vdW-DF-C09 run on (11-20)-oriented NaSnN surface (space group P63mc, #186), 8.3-Å-thick slab finished: ionisation energy = 3.23 eV